DFT results

Formula, Symmetry, Method, Result
NiCu4Al2, R3m, EAM (force field), G_Hill 22.13 GPa; isotropic Young's modulus in the Voigt–Reuss–Hill (VRH) scheme 60.73 GPa; C11 114.9 GPa; C12 60.84 GPa; C13 52.89 GPa; C33 153.9 GPa
ordered Sc4PTe0.5Se0.5S2, C2/m, PET-MAD-S 1.6 (machine-learned potential), "G_Hill 52.59 GPa; isotropic Young's modulus in the Voigt–Reuss–Hill (VRH) scheme 131.7 GPa; highest Gamma-point phonon wavenumber of the calculated cell 346.5 1/cm; enthalpy of mixing ΔH_mix from the Imma end members Sc4PSeS2 and Sc4PTeS2 -8.645 meV/atom; Poisson's ratio ν_H in the Hill approximation 0.252; speed of sound (longitudinal, polycrystalline) 6.254 km s⁻¹"
Cs8K2Cu2O4TeS, I4/mmm, MACE-MPA-0+D3(BJ) (machine-learned potential), "G_Hill 10.05 GPa; isotropic Young's modulus in the Voigt–Reuss–Hill (VRH) scheme 26.28 GPa; highest Gamma-point phonon wavenumber of the calculated cell 635.1 1/cm; enthalpy of mixing ΔH_mix from the P4/mmm end members Cs4KCuO2Te and Cs4KCuO2S 2.492 meV/atom; Poisson's ratio ν_H in the Hill approximation 0.307; speed of sound (longitudinal, polycrystalline) 3.003 km s⁻¹"
ordered BeMg0.5Zn0.5Ge2N4, Pm, SevenNet-0 (machine-learned potential), "G_Hill 93.97 GPa; isotropic Young's modulus in the Voigt–Reuss–Hill (VRH) scheme 237.6 GPa; highest Gamma-point phonon wavenumber of the calculated cell 757.7 1/cm; enthalpy of mixing ΔH_mix from the Ama2 end members BeZnGe2N4 and BeMgGe2N4 -0.943 meV/atom; Poisson's ratio ν_H in the Hill approximation 0.264; speed of sound (longitudinal, polycrystalline) 7.676 km s⁻¹"
BaCuS2, P4/mmm, SevenNet-0 (machine-learned potential), G_Hill 20.47 GPa; isotropic Young's modulus in the Voigt–Reuss–Hill (VRH) scheme 54.01 GPa; C11 97.37 GPa; C12 49.24 GPa; C13 22.42 GPa; C33 76.22 GPa
TeSeO4, C2221, DFT-PBEsol, "G_Hill 20.44 GPa; isotropic Young's modulus in the Voigt–Reuss–Hill (VRH) scheme 51.65 GPa; highest Gamma-point phonon wavenumber of the calculated cell 773.9 1/cm; Poisson's ratio ν_H in the Hill approximation 0.263; speed of sound (longitudinal, polycrystalline) 3.448 km s⁻¹; v_t (polycrystal) 1.955 km s⁻¹"
ordered Zr0.5Ti2.5Sn, Pmm2, PET-OMAD-S (machine-learned potential), "G_Hill 44.73 GPa; isotropic Young's modulus in the Voigt–Reuss–Hill (VRH) scheme 118.6 GPa; highest Gamma-point phonon wavenumber of the calculated cell 251.1 1/cm; enthalpy of mixing ΔH_mix from the Pmmn end members Ti3Sn and Zr3Sn 27.90 meV/atom; Poisson's ratio ν_H in the Hill approximation 0.326; speed of sound (longitudinal, polycrystalline) 5.163 km s⁻¹"
Zn3CuO4, Pm-3m, SevenNet-l3i5 (machine-learned potential), "G_Hill 54.47 GPa; isotropic Young's modulus in the Voigt–Reuss–Hill (VRH) scheme 147.6 GPa; highest Gamma-point phonon wavenumber of the calculated cell 425.6 1/cm; Poisson's ratio ν_H in the Hill approximation 0.355; speed of sound (longitudinal, polycrystalline) 6.006 km s⁻¹; v_t (polycrystal) 2.849 km s⁻¹"
ordered AlP0.5As0.5, P4/mmm, MACE-MPA-0 (machine-learned potential), G_Hill 47.23 GPa; isotropic Young's modulus in the Voigt–Reuss–Hill (VRH) scheme 122.0 GPa; C11 157.2 GPa; C12 78.30 GPa; C13 57.05 GPa; C33 176.4 GPa
TiIrPt, P63/mmc, MACE-MPA-0 (machine-learned potential), G_Hill 77.39 GPa; isotropic Young's modulus in the Voigt–Reuss–Hill (VRH) scheme 210.6 GPa; C11 355.4 GPa; C12 252.0 GPa; C13 133.5 GPa; C33 520.7 GPa
HgZn2S3, P21, Stillinger-Weber (force field), "G_Hill 24.71 GPa; isotropic Young's modulus in the Voigt–Reuss–Hill (VRH) scheme 67.17 GPa; Poisson's ratio ν_H in the Hill approximation 0.359; speed of sound (longitudinal, polycrystalline) 4.517 km s⁻¹; v_t (polycrystal) 2.119 km s⁻¹; θ_D^el 255.4 K"
Fe4Al3Si, P4/mmm, PET-OMat-S (machine-learned potential), G_Hill 98.49 GPa; isotropic Young's modulus in the Voigt–Reuss–Hill (VRH) scheme 249.7 GPa; C11 264.2 GPa; C12 143.8 GPa; C13 133.4 GPa; C33 261.9 GPa
YRh2B2C, Fmmm, PET-OMat-S (machine-learned potential), "G_Hill 38.79 GPa; isotropic Young's modulus in the Voigt–Reuss–Hill (VRH) scheme 109.0 GPa; Poisson's ratio ν_H in the Hill approximation 0.406; speed of sound (longitudinal, polycrystalline) 5.766 km s⁻¹; v_t (polycrystal) 2.299 km s⁻¹; θ_D^el 335.1 K"
Sn2Si7C3, Cm, PET-OMat-S (machine-learned potential), "G_Hill 30.14 GPa; isotropic Young's modulus in the Voigt–Reuss–Hill (VRH) scheme 82.16 GPa; highest Gamma-point phonon wavenumber of the calculated cell 725.0 1/cm; Poisson's ratio ν_H in the Hill approximation 0.363; estimated Vickers hardness (empirical correlation) 4.550 GPa; speed of sound (longitudinal, polycrystalline) 6.009 km s⁻¹"
MgNi3PdAg4, Imm2, EAM (force field), "G_Hill 35.75 GPa; isotropic Young's modulus in the Voigt–Reuss–Hill (VRH) scheme 97.02 GPa; highest Gamma-point phonon wavenumber of the calculated cell 327.7 1/cm; enthalpy of mixing ΔH_mix from the I4/mmm end members MgPd4Ag4 and MgNi4Ag4 1.287 meV/atom; Poisson's ratio ν_H in the Hill approximation 0.357; speed of sound (longitudinal, polycrystalline) 4.296 km s⁻¹"
Na2CdBr2Cl2, Cmmm, PET-OMAD-S (machine-learned potential), "G_Hill 8.31 GPa; isotropic Young's modulus in the Voigt–Reuss–Hill (VRH) scheme 21.44 GPa; highest Gamma-point phonon wavenumber of the calculated cell 198.4 1/cm; enthalpy of mixing ΔH_mix from the Cmmm end members Na2CdBr4 and Na2CdCl4 -8.244 meV/atom; Poisson's ratio ν_H in the Hill approximation 0.290; speed of sound (longitudinal, polycrystalline) 2.839 km s⁻¹"